Compound  Space group  Case  Functional  Remark  Result  observed
InSO3H  P-1  -  optB86b-vdW  doubtful: it includes the strain energy of another functional's geometry  formation energy -1.1 eV per atom  -
CaZrSeO6  P312  +1.6% biaxial strain in the (11-20) plane  r2SCAN meta-GGA  doubtful  hole mass (harmonic mean over directions) 5.588 m_e  -
ordered In0.75Ga0.25P  Amm2  +1.5% biaxial strain in the (001) plane  r2SCAN meta-GGA  -  lattice constant a 4.155 Å; lattice constant b 8.316 Å; lattice constant c 11.42 Å; density 4.530 g/cm³; mean distance to the nearest neighbour 2.473 Å; shortest distance from P to its first shell of neighbours 2.408 Å  -
Tl4HClBr2  P2/m  -  PET-OMAD-S (machine-learned potential)  without LO-TO splitting  highest zone-center phonon 370 cm⁻¹  -
Na3PSe4 (sodium tetraselenophosphate)  Pmn21  -  PBEsol+D3(BJ)  doubtful: it includes the strain energy of another functional's geometry  formation energy -0.6 eV per atom  -
La4Zn4Al3In  Pm  -2.25% uniaxial strain along [100]  HISS  -  calculated band gap 0.0 eV  -
Li2GeS3  Imm2  -  r2SCAN meta-GGA  doubtful: it includes the strain energy of another functional's geometry  formation energy -1.0 eV per atom  -
ordered Ti0.75Hf0.25C  Cmmm  -2% biaxial strain in the (001) plane  DFT (PBEsol)  -  volume 10 Å³ per atom  -
Si2Ge3  R3m  at 6 GPa  HSE06 hybrid DFT  -  change in volume -6.072 %  -
CaIrO3-type Al2O3  Cmcm  -  RPA@r2SCAN  -  formation energy -3.1 eV per atom  Al2O3 (corundum, R-3c): formation enthalpy = -1675.7 kJ/mol (single crystal, 298.15 K, combustion calorimetry)
V2Re7  P-3m1  -2.4% biaxial strain in the (0001) plane, other dimensions held  HSE06 hybrid DFT  -  density of states within about 0.2 eV of the Fermi level 0.577 states/eV per atom; energy relative to the unstrained cell 43.93 meV/atom; mean in-plane stress, positive in tension -22.03 GPa  -
C26H17F2NO4  P-1  at 6 GPa  rVV10  -  calculated smallest direct gap 2.501 eV  -
Al6N5As  R3  -0.5% biaxial strain in the (0001) plane  r2SCAN meta-GGA  -  volume 12 Å³ per atom  -
Sr4PBiS  I4mm  -  SCAN+rVV10  -  formation energy -1.3 eV per atom  -
TiAl2  Pmmn  -  DFT-LDA  -  density of states within about 0.2 eV of the Fermi level 0.733 states/eV per atom  -
Co2Pt3Ni2  R3m  -  SevenNet-l3i5 (machine-learned potential)  -  formation energy 0.1 eV per atom  -
Mn2Co3Pt4Ni3  P2/m  +4.5% biaxial strain in the (001) plane, other dimensions held  DFT (PBEsol)  -  density of states within about 0.4 eV of the Fermi level 1.275 states/eV per atom; spin polarisation near the Fermi level -41.73 %; largest spin moment on one atom 3.525 μB; energy relative to the unstrained cell 61.25 meV/atom; mean in-plane stress, positive in tension 16.47 GPa  -
Ag3CoCu6Al2  Cm  -  DFT (PBEsol)  -  density of states within about 0.4 eV of the Fermi level 0.514 states/eV per atom; spin polarisation near the Fermi level -37.33 %; largest spin moment on one atom 1.517 μB  -
orthorhombic antiperovskite Ba3GeO  -  +1.2% shear strain between [001] and [100]  PET-OMAD-S (machine-learned potential)  -  energy relative to the unstrained cell 0.341 meV/atom; shear stress 0.303 GPa  -
Cu2CdO4  I41/a  -  r2SCAN+D4  doubtful: it includes the strain energy of another functional's geometry  formation energy -0.9 eV per atom  -
Ni5Co2Sn  I4/mmm  -  WC  -  density of states within about 0.2 eV of the Fermi level 1.012 states/eV per atom; spin polarisation near the Fermi level -51.28 %; largest spin moment on one atom 1.684 μB  -
C12H14N4O6Zn  P-1  at 0.5 GPa  DFT-LDA  doubtful  hole mass (harmonic mean over directions) 2.621 m_e  -
SrGaTaO5  C2/c  -1.5% uniaxial strain along [010]  r2SCAN meta-GGA  -  hole mass (harmonic mean over directions) 2.651 m_e; energy relative to the unstrained cell 2.108 meV/atom; uniaxial stress, positive in tension -3.111 GPa  -
RbMg4Sb3  P4/mmm  +0.5% uniaxial strain along [001]  HSE06 hybrid DFT  -  volume 32 Å³ per atom  -
CuAu5In2  Pmm2  -  r2SCAN meta-GGA  -  lattice constant a 4.628 Å; lattice constant b 6.008 Å; lattice constant c 5.118 Å; density 14.91 g/cm³; mean distance to the nearest neighbour 2.847 Å; shortest distance from In to its first shell of neighbours 2.853 Å  -
černýite (CCdTS)  -  -0.5% uniaxial strain along [100]  MACE-MPA-0+D3(BJ) (machine-learned potential)  -  energy relative to the unstrained cell 0.050 meV/atom; uniaxial stress, positive in tension -0.155 GPa  -
Ti4Pt5Al  P4/mmm  -  PET-OMat-S (machine-learned potential)  -  volume 15 Å³ per atom  -
Ti2MoNi  P4/mmm  on the lattice of Ti2MoPd  MACE-MPA-0 (machine-learned potential)  -  elastic constant C44 34.08 GPa; Poisson's ratio (Hill average) 0.333; longitudinal speed of sound in a polycrystal 5.064 km/s; transverse speed of sound in a polycrystal 2.536 km/s; elastic Debye temperature 337.1 K  -
TiCu2Al  P4/mmm  -  PET-OMat-S (machine-learned potential)  -  lowest optical phonon at the zone centre (negative if imaginary) 143.2 cm⁻¹  -
ordered LiAl0.5Ga0.5Se2  I-4  -  HSE06 hybrid DFT  -  calculated band gap 3.6 eV  -
CaIn2Te4  I422  -4.5% biaxial strain in the (001) plane, other dimensions held  HSEsol  -  calculated smallest direct gap 1.472 eV  -
ZrAu2Al  Fm-3m  -  r2SCAN meta-GGA  -  formation energy -0.6 eV per atom  -